Calculated properties

tetragonal BiFePd6 (space group P4/mmm) was studied in r2SCAN, where its shear modulus equals 51 GPa and its Young's modulus equals 139 GPa.

Within r2SCAN, CdAl4As4S (space group I-4) is found to have a shear modulus of 36.3 GPa and a Young's modulus of 93 GPa.

hexagonal H6Li2Nb (space group P-62m) was studied in r2SCAN, where its shear modulus equals 37 GPa and its Young's modulus equals 91 GPa.

Within r2SCAN+rVV10, AgGaTe2 (space group I-42d) is found to have a shear modulus of 17.5 GPa and a Young's modulus of 46.9 GPa.

orthorhombic AsGePZn (space group I212121) was studied in r2SCAN, where its shear modulus equals 49 GPa and its Young's modulus equals 122 GPa.

Ba3P2S8 (space group P-3m1) was studied in r2SCAN, where its shear modulus equals 19 GPa and its Young's modulus equals 49 GPa.

Within r2SCAN, tetragonal ordered MgSn0.5Si0.5P2 (space group I-4) is found to have a shear modulus of 33 GPa and a Young's modulus of 87 GPa.

AgGaSnSe4 (space group I-4) was studied in r2SCAN, where its shear modulus equals 15 GPa and its Young's modulus equals 40 GPa.

Within r2SCAN, orthorhombic NbScSi (space group Pnma) is found to have a shear modulus of 61 GPa and a Young's modulus of 157 GPa.

monoclinic AuLiSe2 (space group C2/m) was studied in r2SCAN+rVV10, where its shear modulus equals 15 GPa and its Young's modulus equals 41 GPa.

Within r2SCAN, Er3Fe2Si3 (space group Cmcm) is found to have a shear modulus of 75 GPa and a Young's modulus of 179 GPa.

tetragonal CaGeNNi (space group P4/nmm) was studied in r2SCAN, where its shear modulus equals 55 GPa and its Young's modulus equals 142 GPa.

Within r2SCAN+U, monoclinic LuO4W (space group P2/c) is found to have a shear modulus of 75 GPa and a Young's modulus of 198 GPa.

Within r2SCAN, trigonal Co4H (space group P-3m1) is found to have a shear modulus of 102 GPa and a Young's modulus of 264 GPa.

CuMn2O6 (space group P-31m) was studied in r2SCAN+U, where its shear modulus equals 77 GPa and its Young's modulus equals 199 GPa.

tetragonal AgI4K5 (space group I4/m) was studied in r2SCAN, where its shear modulus equals 6 GPa and its Young's modulus equals 16 GPa.

triclinic Fe4O9Ti2 (space group P1) was studied in r2SCAN+U, where its shear modulus equals 72 GPa and its Young's modulus equals 191 GPa.

Within r2SCAN, orthorhombic MoWZr (space group Imma) is found to have a shear modulus of 76 GPa and a Young's modulus of 204 GPa.

Within r2SCAN+U, monoclinic Ca2Ni3O8 (space group C2/m) is found to have a shear modulus of 61 GPa and a Young's modulus of 161 GPa.

tetragonal CaCu2O4 (space group I41/a) was studied in r2SCAN+rVV10, where its shear modulus equals 61 GPa and its Young's modulus equals 159 GPa.

Within r2SCAN, orthorhombic Co3RuY3 (space group Cmcm) is found to have a shear modulus of 31 GPa and a Young's modulus of 84 GPa.

rhombohedral AuIrTh2 (space group R-3m) was studied in r2SCAN, where its shear modulus equals 12 GPa and its Young's modulus equals 35 GPa.

Within r2SCAN, monoclinic AlCdCuS3 (space group Cm) is found to have a shear modulus of 28 GPa and a Young's modulus of 73.8 GPa.

cristobalite-type boron phosphate was studied in r2SCAN, where its shear modulus equals 66 GPa and its Young's modulus equals 148 GPa.